Relaxed structures from a DFT study of the gas-phase ligand exchange NbH2Cl3 + AlH3 → NbH3Cl2 + AlH2Cl

They can include metastable forms and fragments. Learned potentials proposed many of the starting structures.

A free molecule (2 Cl, 3 H and 1 Nb atoms, singlet), relaxed in ωB97X-D3(BJ):
6
pbc="F F F"
Nb -0.023 0.227 -0.062
Cl -1.768 1.324 0.855
Cl 1.527 1.02 -1.495
H 0.918 -0.179 1.314
H -0.799 -0.986 -0.996
H 0.145 -1.406 0.383

The products' complex (1 Al, 3 Cl, 5 H and 1 Nb atoms, singlet), relaxed in ωB97X-D3(BJ):
10
pbc="F F F"
Nb -0.929 -0.187 0.078
Cl -2.347 -1.799 0.75
Cl 0.895 1.708 -0.72
Cl 0.808 -1.485 -1.417
H -1.975 1.157 0.022
H -1.416 0.362 -1.474
Al 1.85 -0.11 -0.057
H -0.919 0.938 1.375
H 0.678 -0.309 1.131
H 3.356 -0.275 0.312

The reactants' complex (1 Al, 3 Cl, 5 H and 1 Nb atoms, singlet), relaxed in ωB97X-D3(BJ):
10
pbc="F F F"
Nb 0.867 -0.819 -0.065
Cl 2.967 -0.023 -0.341
Cl -0.05 -1.46 -2.067
Cl 0.773 -2.492 1.456
H 0.641 0.312 1.213
H -0.909 -0.586 0.391
Al -1.191 1.065 0.008
H 0.377 0.861 -0.662
H -2.222 1.112 -1.187
H -1.253 2.028 1.255
